Simulation summary

| Crystal | Symmetry | System | Functional | Remark | Calculated bandgap energy [eV] | observed |
|---|---|---|---|---|---|---|
| Au2S | Pn-3m | +1.6% uniaxial strain along [111], other dimensions held | DD-r2SCANH | - | 3.2 | - |
| MoV₂S₆ | #148 | +1.6% uniaxial strain along [11-20] | HSE06 | - | 0.0 | - |
| NaCa2AsO | P4/mmm | on the lattice of NaCa2SbO | PBEsol | - | 0.9 | - |
| Hf3TaN3 | R3m | on the lattice of Hf3ZrN3 | optB86b-vdW | - | 0.0 | - |
| ordered Ga₀.₂₅Al₀.₇₅Sb | #160 | - | SCAN0 | - | 1.9 | - |
| Ir₅Cu | #123 | - | TASK | - | 0.0 | - |
| ordered Hf₀.₅Zr₀.₅RhP | #160 | - | evGW0@r2SCAN | - | 1.6 | - |
| Mg₂ZnIn₂Se₆ | #1 | - | HSE06 | - | 1.9 | - |
| ZrNi₂Sn | #194 | on the lattice of ZrNi2Al | HSE06 | - | 0.0 | unstrained ZrNi2Sn (Heusler, Fm-3m): band gap 0 eV (a metal, no gap) |
| MgHg3Se4 | P-43m | - | vdW-DF-C09 | doubtful: the gap is so narrow that the bands may be crossed or inverted | 0.0 | - |
| Pb₃Bi₂Se₆ | #166 | - | DD-r2SCANH+SOC | - | 0.3 | - |
| GeBi₂Te₄ | #166 | +1.5% uniaxial strain along [1-100] | HSE06 | - | 1.0 | unstrained GeBi2Te4 (R-3m): band gap 0.18 eV |